First-principles data

## amorphous SiO2 surface with 1.4 free OH/nm², etch step (*O)3Si(OH) + HF(g) + H2O(g) → (*O)2SiF(OH) + *OH + H2O(g) (HF breaking the Si-O back bond, with H2O as the proton's relay), reacting Si initially has O nearest neighbors at 1.62, 1.64, 1.64 and 1.66 Å and loses its bond to the one at 1.66 Å, 1.45 nm² cell
RPBE//r²SCAN+rVV10 results
remark: r2SCAN+rVV10 missed its lab check on barriers; a lower path may exist; one patch of a glass that a learned potential made; one site of one small amorphous model; the saddle covers only part of the step; the surface is metastable, as it has a lower form
reaction barrier measured from the adsorbed initial state: 1.10 eV
TS energy relative to isolated reactants: 0.60 eV
E(TS) − E(adsorbed products): 2.50 eV
overall E_a (max. rise from any state to a later one, incl. desorption): 1.10 eV

## H-terminated Ge(100)-(2×1) (one H per dimer atom), etch step (*Ge)2(*GeH)Ge(OH) + H2O(g) + NH3(g) → (*Ge)(*GeH)Ge(OH)2 + *GeH + NH3(g) (H2O breaking the Ge-Ge back bond, with NH3 as the proton's relay), in-plane cell area of 1.28 nm²
HSE06-D3(BJ)//r²SCAN+rVV10 results
remark: r2SCAN+rVV10 missed its lab check on barriers; a barrierless path may exist
reaction barrier measured from the adsorbed initial state: 1.97 eV
TS energy relative to isolated reactants: 0.94 eV
E(TS) − E(adsorbed products): 0.79 eV